Task: estimate the r2SCAN+rVV10 result for C14H11GdN2O11 [P-1, #2].
Answer: volume 9.6 Å³/atom